Simulation summary

| Compound | Space group | Case | Theory | Remark | Result |
|---|---|---|---|---|---|
| silicon (111) surface, fully hydrogen-terminated with one H per top Si atom, after adsorbing 2.6 HF per nm² | - | periodic surface cell, 1.15 nm² in area | r²SCAN+rVV10 | a rebuilt layer, which a real surface needn't reach | mean Bader charge of added H bonded to 1 Si -0.67 e; d(H-Si), mean for added H bonded to 1 Si 1.482 Å |
| vitreous Si4O5N2 | - | one H2O molecule, at one supercell's bottleneck, ringed by 6 Si, 1 N and 5 O atoms and centred 1.91 Å from the nearest atom of the empty host, with a closest H–O contact of 1.88 Å | transition-state theory on r²SCAN+rVV10 | not checked against measurements; a learned potential made the glass; may hold only below about 10^2 Pa; for the intact gas, which may also react with the glass; uncertain by an order of magnitude or more; a real film may be far more permeable | log10(P in mol/m/s/Pa) for the given cell, dilute-gas regime, 25 °C -28.3 |
| InGaZnO4 | P2/m | interstitial Ga, Ga and Zn ordered in rows, charge +1, on the In site with 6 O at 2.15 to 2.21 Å, atom: O with 2 Ga at 2.01 Å, 1 In at 2.10 Å and 2 Zn at 2.20 to 2.45 Å, 2.1 Å from the defect | r²SCAN ΔSCF | such values missed their lab check; metastable, as the same atoms form a lower defect | O 1s BE shift referenced to the same crystallographic site in the pristine host 0.75 eV; ΔEB(O 1s) relative to the perfect-crystal O site average 1.01 eV; initial-state component of the oxygen 1s XPS chemical shift, referenced to the same crystallographic site in the defect-free host 1.00 eV; final-state contribution to the O 1s core-level shift relative to the same site in the perfect crystal -0.25 eV |
| gaseous GeH2(AsH3) | - | name: (arsine)dihydridogermanium | binary-encounter-Bethe (BEB) theory on Hartree-Fock orbitals with an ωB97M-V threshold | not checked against measurements | total electron-impact ionization cross section at 70 eV 9.98 Å²; total electron-impact ionization cross section at 100 eV 9.07 Å²; total electron-impact ionization cross section at 200 eV 6.53 Å²; total electron-impact ionization cross section at 500 eV 3.55 Å²; total electron-impact ionization cross section at 1000 eV 2.09 Å² |
| β-Si3N4 | P63/m | iron atom occupying a silicon lattice site, charge 0, spin 2, about Cs symmetry, nucleus: Si with 4 N at 1.71 to 1.74 Å, 3.08 Å from the atom with the most spin, mean of 6 alike | HSE06 hybrid DFT | the ground state is unsure; the isotropic part lacks core polarization | isotropic ²⁹Si hyperfine parameter A_iso -3.60 MHz; anisotropic ²⁹Si hyperfine constant b (A∥ = a + 2b) -0.66 MHz |
| a-SiO2 with OH coverage of 4.1 nm⁻² | - | O atom (in a molecule with no bond to the surface; bonded to C; one of 6 alike) of intact adsorbed Mo(CO)6, θ = 0.69 nm⁻² | PBEsol ΔSCF on r²SCAN+rVV10 geometries | not checked against measurements; one small patch, and a learned potential made the glass; the surface is metastable, as it has a lower form | core-level O 1s binding-energy shift (relative to O bonded to C in gaseous hexacarbonylmolybdenum) -0.63 eV |
| a C dangling bond (backed by three Si) near the interface of SiO2 on the polar faces of 4H-SiC | - | 0.8 Å into the 4H-SiC from interface 2, the C face, (000-1), of 4H-SiC against SiO2, total charge 0, reaction: C-H + H2O → C-OH + H2 | HISS | one path at one site in one model; an end point may not be fully relaxed; not checked against measurements | Ea,rev 4.09 eV |
| the reaction CH3CH2CH3* → CH3CH2CH2* + H* on Si-terminated hexagonal MoSi2(10-11) | - | - | optB88-vdW//rev-vdW-DF2 | not checked against measurements | reaction energy E_rxn, non-interacting separate adsorbates -0.23 eV |